r2SCAN+rVV10//rev-vdW-DF2 run on cyclo[CCCHCHCHCH](ads) on Mo3Si(110), Si-terminated (remark: the same calculation in rev-vdW-DF2 missed its lab check) finished: ΔE_form (ref. CH4(g) and H2(g)) = 7.57 eV
optB88-vdW//rev-vdW-DF2 run on adlayer of dmap on Si-terminated NiSi2(111), 1.54 nm² cell, dmap: 1-dimethylamino-2-propoxide (remark: not checked against measurements; the surface itself rearranges; a forced packing, past saturation) finished: mean formation energy per adsorbate at 5.2 per nm², referenced to CH4(g), H2O(g), NH3(g) and H2(g) = 4.01 eV, mean formation energy per adsorbate at 5.9 per nm², referenced to CH4(g), H2O(g), NH3(g) and H2(g) = 4.90 eV
HSE06 ΔSCF on r2SCAN+rVV10 geometries run on OH-terminated amorphous SiO2 (4.1 OH nm⁻²), Cl atom (in Cl2Si; bonded to Si; one of 2 alike) of reacted SiCl2 (inserted into a surface Si-O bond), surface coverage 0.69 nm⁻² (remark: its lab check passed, but had no case like this; one small patch, and a learned potential made the glass; the surface is metastable, as it has a lower form; other products may be lower) finished: Cl 2p3/2 XPS peak position on a binding-energy scale zeroed at the adsorbate-free surface's vacuum level and calibrated with one measured line = 205.52 eV
PBEsol on HSE06 geometries run on diamond cubic Si, In–C complex (In_Si–C_i), charge 0, spin 1/2, about Cs symmetry, nucleus: Si with 4 Si at 2.33 to 2.36 Å, 3.16 Å from the atom with the most spin, mean of 2 alike (remark: sensitive to the k-mesh) finished: integrated spin magnetization in the atom's Voronoi volume = 0.023 electrons
HSE06 on r2SCAN geometries run on amorphous In-Ga-O with In:Ga = 1:1, O atom (bonded to 3 In and 1 Ga; 3.19 Å from the defect) at an O vacancy (charge 0; the missing O was bonded to 4 In; nearest metals In at 1.7 Å, In at 2.1 Å, In at 2.5 Å, In at 2.6 Å and Ga at 3.8 Å) (remark: such values missed their lab check; a learned potential made the glass; includes a lasting rearrangement of the glass) finished: ¹⁷O QCC (C_Q) = 2.83 MHz
r2SCAN run on amorphous In-Ga-Zn-O (In:Ga:Zn = 4:2:3), In atom (bonded to 6 O; 3.37 Å from the defect) at interstitial H (charge -1; as H on metal; nearest metals Ga at 1.6 Å, Zn at 2.0 Å, In at 2.7 Å, Zn at 3.0 Å and Zn at 3.3 Å) (remark: not checked against measurements; a learned potential made the glass; usually not the lowest form at this charge; without the cell's charged background, about 0.2 eV higher per unit of positive charge; with the core hole its sign may differ) finished: In 1s binding energy shift without final-state effects, relative to the In average in the defect-free film = -0.01 eV, initial-state contribution to the In 1s binding energy shift, referenced to the same atom with no defect present = -0.07 eV
ωB97M-V/C-PCM//B3LYP-D4 run on the aqueous oxidation of the Ge-Ge bond of Ge(GeH3)2(OH)-GeH3 (a cluster model of germanium) by HO2⁻, 3 further explicit waters, etchant at 1 mol/L, one-step oxidation (remark: this method missed its lab check; the change with temperature is unreliable; ωB97M-V's barriers for Ge and SiGe are far above those from measured etch rates) finished: per-bond log10 TST rate (rate in s⁻¹) for 1 M etchant at T = 80 °C = 1.7
B2GP-PLYP-D3(BJ)//ωB97X-D3(BJ) run on the gas-phase dissociative ionization e⁻ + SnCl4(PMe3) → SnCl4 + PMe3⁺ + 2 e⁻ (remark: not checked against measurements) finished: 0 K thermochemical limit for the reaction = 8.69 eV
r2SCAN-D4//ωB97X-D3(BJ) run on gas-phase ion-pair formation e⁻ + GeMe2(OMe)2 → GeMe(OMe)2⁺ + CH3⁻ + e⁻ (remark: not checked against measurements) finished: 0 K thermochemical limit for the reaction = 9.94 eV
rev-vdW-DF2 run on hydroxylated α-Al2O3(0001), with 15.3 bridging OH per nm², band of the antisymmetric Hf-O stretch of O bonded to two Al and Hf (mixed with the skeletal bend at Al bonded to six O; one mode per cell) at the reacting site after the step O-H* + O-HfCl3* → (O)2HfCl2* + HCl (earlier: HfCl4 binds at O-H and loses Cl as HCl), 1.4 nm² cell (remark: the product may have lower forms) finished: ⟨d⟩ of the stretching bonds = 1.928 Å
HSE06 run on hexagonal GaN, Cu on the Ga site, charge -1, spin 1/2, about Cs symmetry, nucleus: Cu with 4 N at 1.96 to 2.05 Å, part of the defect and with the most spin (remark: transition-metal guests' couplings missed their lab check; much of the isotropic part may be the PAW potential's error; the orbital term is left out, and may be large) finished: Fermi contact contribution to the ⁶³Cu hyperfine coupling = -201 MHz
r2SCAN run on InGaZnO4 (amorphous, low density, 5.24 g/cm³), O atom (bonded to 3 Ga; 3.61 Å from the defect) at interstitial H (charge -1; as a hydroxyl; nearest metals In at 2.6 Å, In at 2.6 Å, Ga at 2.7 Å, Ga at 2.8 Å and In at 2.8 Å) (remark: such values missed their lab check; a learned potential made the glass; metals trap two of the electrons, and in HSE06 such forms are almost never as stable as charge +1) finished: ¹⁷O QCC (C_Q) = 4.60 MHz, quadrupolar asymmetry parameter η_Q = 0.47
r2SCAN (VASP) run on Ge (#227), Ga_Ge at the ISF on the (111) plane, charge state 0, carrier included as in heavily doped material, relative to the bulk site (remark: not checked against measurements) finished: E_site at d = 0.4 Å from the fault center (hexagonal layer) = -0.035 eV, E_site at d = 2.9 Å from the fault center (hexagonal layer) = -0.035 eV, segregation energy in a cubic-stacked layer 3.7 Å from the fault centre = -0.024 eV, segregation energy in a cubic-stacked layer 10.3 Å from the fault centre = -0.004 eV
PBEsol run on Co (#194), silicon atoms randomly occupying cobalt lattice sites, 6.2 per 100 host sites, ferromagnetic initial configuration finished: typical nearest-neighbour Si–Si separation = 3.18 Å, typical d_NN(Si→Co) = 2.40 Å, typical nearest-neighbour Co–Co separation = 2.42 Å
r2SCAN-D4//ωB97X-D3(BJ) run on gas-phase dissociative electron attachment e⁻ + Al(iPr)Cl2 → Al(iPr)Cl⁻ + Cl (remark: not checked against measurements) finished: 0 K thermochemical limit for the reaction = 3.61 eV
HISS run on wurtzite AlN (#186), Ru on the Al site, net magnetization 1 μB (q = +2), 0 μB (q = +1) (remark: such values missed their lab check) finished: vertical emission energy for radiative electron capture at charge state +2 = 4.85 eV, vertical absorption energy for exciting an electron from the defect at charge +1 to the conduction band = 6.21 eV, vertical emission energy for radiative hole capture at charge state +1 = 0.41 eV, vertical absorption energy for exciting a valence band electron to the defect at charge +2 = 1.77 eV
r2SCAN run on S at an Al site of the [-111] Σ7 (321) symmetric tilt grain boundary in RuAl with the CsCl structure, solute on the Al site 2.9 Å away from the interface plane, boundary area of 1.00 nm² per solute atom (remark: not checked against measurements) finished: ΔE_seg from a substitutional site in bulk RuAl (negative = attractive) = -0.21 eV
PBEsol ΔSCF on r2SCAN+rVV10 geometries run on Si0.5Ge0.5(100)-(2×1) with the dangling bond of every dimer atom saturated by one H, surface Ge atom (bonded to 2 H and 2 Ge; 0.1 Å above the adsorbate-free surface's top heavy atom) beside intact adsorbed O3, surface coverage 0.82 nm⁻² (remark: one random arrangement of the alloy; a 3p hole stands in for the 3d one; at best metastable, as a reacted form is lower; a bond of the surface opens) finished: Ge 3d5/2 XPS peak position on a binding-energy scale zeroed at the adsorbate-free surface's vacuum level and calibrated with one measured line = 34.07 eV, Ge 3d5/2 BE shift from the substrate signal = 0.39 eV
r2SCAN run on amorphous In-Ga-Zn-O (In:Ga:Zn = 3:1:1), O atom (bonded to 3 In and 1 Zn; 2.81 Å from the defect) at an O vacancy (charge +2; the missing O was bonded to 4 In; nearest metals In at 2.3 Å, In at 2.4 Å, In at 2.5 Å, In at 2.6 Å and In at 3.6 Å) (remark: not checked against measurements; a learned potential made the glass; without the cell's charged background, about 0.2 eV higher per unit of positive charge; with the core hole its sign may differ) finished: O 1s binding energy shift without final-state effects, relative to the O average in the defect-free film = 1.04 eV, initial-state contribution to the O 1s binding energy shift, referenced to the same atom with no defect present = 0.67 eV
PBEsol + harmonic transition-state theory on rescaled r2SCAN geometries and vibrations run on RhSi (#62), N hopping between interstitial positions, along [010], the fastest diffusion direction (remark: not checked against measurements) finished: log10 of the diffusion coefficient in m²/s at 100 °C = -18.1, log10 of the diffusion coefficient in m²/s at 400 °C = -12.9, log10 of the diffusion coefficient in m²/s at 800 °C = -10.5, Arrhenius activation energy E_a of diffusion at 400 °C = 0.87 eV, log10 D_0 (D_0 in m²/s, T = 400 °C) = -6.4
r2SCAN run on amorphous Ga-Zn-O with Ga:Zn = 1:5, O atom (neighbours Zn at 1.93 Å (which has 3 O), Zn at 2.03 Å (4 O), Zn at 2.07 Å (3 O), Zn at 2.14 Å (4 O); 3.1 Å from the defect) at an O vacancy holding one H (charge 0; as H on metal; the missing O was bonded to 4 Zn; nearest metals Zn at 1.7 Å, Zn at 2.1 Å, Zn at 2.2 Å, Zn at 2.7 Å and Ga at 3.2 Å) (remark: a learned potential made the glass; it may ionize in a larger cell; this form is never the stable one in HSE06) finished: N_s↑ − N_s↓ in the atom's PAW sphere = 0.013 electrons, on-site p spin magnetisation within the PAW radius = 0.031 electrons
r2SCAN+rVV10 run on Ga-doped wurtzite Al0.75Sc0.25N with Ga on 50% of cation sites, unstressed, disorder represented by a single Ga24Sc12Al12N48 quasirandom cell finished: density (ρ) = 4.728 g/cm3, effective polar phonon frequency normal to the c axis = 569 cm^-1, effective polar-mode frequency along the c-axis = 496 cm^-1
optB88-vdW//rev-vdW-DF2 run on CoCl/CoSi2(110) with mixed Co/Si termination (remark: the same calculation in rev-vdW-DF2 missed its lab check) finished: formation energy relative to Co(s), HCl(g) and H2(g) = -1.66 eV
ωB97M-V//ωB97X-D3(BJ) run on TaI3⁺ → I⁺ + TaI2 in the gas phase (remark: not checked against measurements; includes a large, rough spin-orbit shift; a ground state's spin is unsure) finished: dissociation energy (T = 0 K) = 6.47 eV